{"compound": "Sn2Si3CGe4", "space_group": "Cm", "method": "PBEsol", "atomic volume [Å^3/atom]": 21}